Calculated properties

Within vdW-DF3-opt2, NaCd2AlS4 (space group I-42m) (on the lattice of NaMg2AlS4) is found to have a computed lowest direct band-gap energy E_dir of 2.072 eV.